NaLa₂TaS₅O [P1, no. 1]
functional: DFT (r2SCAN)
remark: doubtful: the cell and its end members may not have kept one structure
alloy formation enthalpy from the R3 parent compounds NaLa₂TaO₆ and NaLa₂TaS₆: -18.38 meV per atom